DFT results

Q: What does r2SCAN ΔSCF on r2SCAN+rVV10 geometries give for a Sn atom (in C6H18SbSi2Sn; bonded to Sb, and to O of the surface) of the adsorbed product of the step O-SnCl* + Sb(SiMe3)3 → O-Sn(Sb(SiMe3)2)* + SiMe3Cl (earlier: SnCl2 binds at O-H and loses Cl as HCl) on α-cristobalite SiO2(101) surface with 4.9 single silanol groups per nm² (coverage 0.61 per nm²) (remark: not checked against measurements; the product may have lower forms; less sure, as electrons probably drifted into a level that the hole pulls down)?
A: The Sn 3d5/2 chemical shift referenced to the tin atom bonded to 2 Cl in the free SnCl2 molecule is -2.55 eV and the final-state contribution to the Sn 3d5/2 core-level shift relative to Sn bonded to 2 Cl in gas-phase SnCl2 is -1.48 eV.

Task: estimate the HSE06 ΔSCF on r2SCAN+rVV10 geometries result for a Sn atom (in C5H14NOSn; bonded to O, C and N, and to 2 O of the surface) of the adsorbed product of the step O-Sn(iPr)(NMe2)2* + H2O → O-Sn(iPr)(NMe2)(OH)* + HNMe2 (earlier: Sn(iPr)(NMe2)3 binds at O-H and loses NMe2 as HNMe2) on am-InGaZnO4 with a surface OH concentration of 6.9 per nm² (coverage 0.86 per nm²) (remark: not checked against measurements; one small patch, and a learned potential made the glass; the surface is metastable, as it has a lower form; the product may have lower forms).
Answer: core-level Sn 3d5/2 binding-energy shift (relative to Sn bonded to 3 N and C in gaseous Sn(iPr)(NMe2)3) -0.07 eV

Q: What does HSE06 ΔSCF on r2SCAN+rVV10 geometries give for a surface Sn atom (bonded to 5 O, and to N of the adsorbate; 1.3 Å below the adsorbate-free surface's top heavy atom) beside reacted HfCp(NMe2)3 (split into C9H17HfN2 (on O) and C2H6N (on Sn)) on clean (110) face of SnO2 in the rutile structure (coverage 0.78 per nm²) (remark: its lab check passed, but had no case like this; other products may be lower)?
A: The Sn 3d5/2 binding energy shift relative to the substrate peak is -0.26 eV.